First-principles data

Hf₃S₂Se₃Te (space group No. 156) / PBE+D3(BJ) / formation energy per atom: -1.36 eV per atom
SrFe₃Ni₆As₅ (space group No. 194) / PBE / net magnetic moment μ: 0.07 μB per atom
Mg₆ZnSe₇ (space group No. 166) / PBEsol (remark: without LO-TO splitting) / highest optical phonon frequency at Γ: 330 cm⁻¹
ScB₅N₆ (space group No. 189) / PBE+D3(BJ) / length of lattice vector a: 4.624 Å / c-axis length: 6.115 Å / ρ: 2.684 g/cm^3 / mean distance to the closest neighbouring atom: 1.508 Å